Simulation summary

r²SCAN+rVV10 run on CH4 adsorbed on hydroxylated m-ZrO2(001), 7.5 bridging OH nm⁻², coverage 0.93 per nm², intact finished: minimum non-bonding separation of adsorbate H from surface Zr = 3.11 angstrom, maximum adsorption-induced C–H bond length change = 0.005 angstrom
DFT-HSE06 run on wurtzite gallium mononitride (P63mc), (V_N + Be_Ga) complex, in its lowest form at each charge (remark: its two charges lie on unlike sites or axes; not checked against measurements) finished: (+2/0) charge transition level above the VBM at -1.5% hydrostatic volume change = 0.913 eV, (+2/0) charge transition level above the VBM at +1.5% hydrostatic volume change = 1.124 eV, CTL (+2/0) referenced to the valence band edge, -2% in-plane biaxial strain on (001) = 0.584 eV, CTL (+2/0) referenced to the valence band edge, +2% in-plane biaxial strain on (001) = 1.298 eV, thermodynamic transition level (+2/0) relative to the valence band maximum, uniaxial stress along [100] giving -1% strain, energetically preferred orientation = 0.925 eV, thermodynamic transition level (+2/0) relative to the valence band maximum, uniaxial stress along [100] giving +1% strain, energetically preferred orientation = 1.064 eV